Simulation summary

monoclinic Hg₂Zn₄S₅Se in Cm, neutral Zn vacancy (site 1 of 4), 36-atom cell, from the pure elements by DFT-PBEsol => ΔE_f 2.82 eV
orthorhombic SnGeO₄ in Pnc2, neutral Ge on the Sn site, 24-atom cell, from the pure elements by PBE+D3(BJ) (remark: doubtful: it includes the strain energy of another functional's geometry) => ΔE_f 0.26 eV
monoclinic TiSnS₂Se₂ in C2/m by PBE+D3(BJ) => cell volume per atom 22.2 Å^3/atom
cubic potassium tetrahydroborate in F-43m, (110) face, 7.1 Å film by HSE06+D3(BJ) => calculated VBM–CBM gap 6.17 eV
monoclinic BaPbF₂ClI in Pm by SevenNet-l3i5+D3(BJ) (machine-learned potential) => cell volume per atom 25.3 Å^3/atom
rhombohedral silver indium telluride in R-3m, Zn substituting for In, 1 in 7 by DFT (r2SCAN) => substitution energy E_sub 0.69 eV
SnSSe in C2/m, sheet, 3 layers by PBE+D3(BJ) => electron affinity (EA) 5.25 eV
orthorhombic BaSrSi₁₂ in Amm2 by DFT-PBE (remark: doubtful: it includes the strain energy of another functional's geometry) => formation energy per atom -0.09 eV/atom
Al2TeSe in R3m by SevenNet-l3i5+D3(BJ) (machine-learned potential) => cell volume per atom 28.5 Å^3/atom
hexagonal boron arsenide in P-6m2, two-dimensional crystal, 3 layers by rev-vdW-DF2 => ionization potential (IP) 5.11 eV
half-Heusler NiMnSb in F-43m, (110) face, 4.1 Å film by SevenNet-l3i5 (machine-learned potential) => specific surface energy 1.37 J/m2
rhombohedral Li₄Cl₃Br in R-3m by DFT-PBEsol => directional harmonic mean hole mass ⟨1/m_h*⟩⁻¹ 0.840 m₀, shear modulus (VRH average) 23.85 GPa, E_VRH 57.56 GPa, elastic tensor component C11 64.28 GPa, elastic tensor component C12 16.70 GPa
orthorhombic palladium monosilicide, (010) face, 3.5 Å film by DFT (r2SCAN) => electronic density of states near the Fermi level (within about 0.2 eV) 0.471 states/eV per atom
ScLa2FeO6 in R-3 by r2SCAN+rVV10 (remark: not the ground state) => formation energy per atom -3.34 eV/atom
cubic cadmium(II) oxide in F-43m, (110) face, 9.1 Å film by DFT-PBE => ionization potential (IP) 5.64 eV
orthorhombic FeCo₃B₂ in Fmm2, (110) face, 5.5 Å film by PET-OMat-S (machine-learned potential) => specific surface energy 2.64 J/m2
silicon, (111) face, 6.3 Å film, hydrogen-capped by DFT-PBE => calculated VBM–CBM gap 1.43 eV; vs experimental value: bulk Si (adamantine, Fd-3m): band gap = 1.12 eV (300 K)
indium(III) phosphide by r2SCAN+D3(BJ) => calculated VBM–CBM gap 1.12 eV; vs experimental value: band gap = 1.35 eV (sphalerite, at Γ)
Ta3NbS7Se in P3m1 by PBE+D3(BJ) => a 3.319 Å, unit cell dimension c 23.54 Å
monoclinic CdZnMo₂O₈ in P2 by DFT-PBE (remark: doubtful: it includes the strain energy of another functional's geometry) => formation energy per atom -1.73 eV/atom
trigonal MgZn₅O₆ in P3m1, neutral Zn vacancy (site 5 of 5), 36-atom cell by DFT-PBEsol (remark: doubtful: the moment doesn't fit the electron count, so bands are partly filled on this k-mesh) => total magnetization of the cell 1.263 μB, maximum local spin moment 0.252 μB
trigonal TaWS₃Se in P3m1, neutral S on the Se site, 24-atom cell by DFT-PBE => electronic density of states near the Fermi level (within about 0.4 eV) 0.348 states/eV per atom
α-MgCl2 in R-3m, sheet, 4 layers by DFT (LDA) => energy of cleavage 0.20 J/m2
triclinic TiZrSnSiO₈ in P-1 by DFT-PBE => mass density 5.187 g/cc, average nearest-neighbor distance 1.897 Å, a 4.670 Å, unit-cell edge length b 5.534 Å, unit cell dimension c 5.568 Å, mean nearest-neighbour (NN) distance of tin for a coordination number of 6 2.081 Å